DFT results

[HSE12s] V2AuS4 (space group Imm2), (110) surface, 12.3 Å film: computed direct band gap = 0.839 eV
[PBEsol] Ni3Ti3GeSi2, (10-10) surface slab, approximately 10 Å thick, indexed in the unit cell of the ordered structure: density of states within about 0.2 eV of the Fermi energy = 0.764 states/eV per atom
[HISS] Zn3MgTe4, (11-20) surface slab, ~11 Å thick, outermost Te replaced by Se: electron affinity (EA) = 2.90 eV
[r2SCAN] orthorhombic VSrBaO4 (space group Cmcm): total magnetic moment per atom = 0.14 Bohr magnetons per atom
[LAK] monoclinic Pb3Mg2S3Se2 (space group C2/m): computed max. energy gap near EF = 1.189 eV, computed HOMO-LUMO energy gap ΔEHL = 1.189 eV
[HSE06] orthorhombic Pt2Cd2SiGe (space group Pmc21) (remark: doubtful: it includes the strain energy of another functional's geometry): formation energy from the elements = -0.42 eV/atom
[rSCAN] antifluorite Mg2Ge (110) surface, 9.0 Å thick: electron affinity (EA) = 3.48 eV
[HSE06] cubic AlNiPdRh (110) surface (space group F-43m), 8.4 Å thick (remark: doubtful): workfunction = 4.45 eV
[SG4] φ-AgIn2 (space group I4/mcm), Ga substituting for Ag, 1 in 8: density of states within about 0.4 eV of the Fermi energy = 0.361 states/eV per atom
[r2SCAN] CsNaPH (space group P3m1): formation energy from the elements = -0.44 eV/atom
[r²SCAN+SOC] tetragonal Ru2SrGeAs (space group I4mm), neutral arsenic vacancy, 25-atom host supercell: density of states within about 0.4 eV of the Fermi energy = 0.506 states/eV per atom
[optB86b-vdW] tetragonal PtMg2SrGe (100) surface (space group I4mm), 8.8 Å thick (remark: doubtful: it includes the strain energy of another functional's geometry): surface energy γ = 1.13 J/m^2
[HISS] monoclinic Ir2Mn3Se8 (space group C2/m) (remark: not the ground state): computed bandgap = 0.00 eV
[LDA] tetragonal Sn4AuCo (space group P4/mmm): density of states within about 0.4 eV of the Fermi energy = 0.485 states/eV per atom
[HSE06] MgCd2HgS4 (space group Pm), neutral Hg interstitial, 32-atom cell: computed max. energy gap near EF = 1.715 eV, computed HOMO-LUMO energy gap ΔEHL = 1.715 eV
[r2SCAN] AgCuIn2Sn2S8 (space group Imm2), neutral Sn-on-S antisite (next to 1 Cu, 1 In and 2 Sn), 28-atom cell, from the pure elements (remark: doubtful: it includes the strain energy of another functional's geometry): E_form = 2.87 eV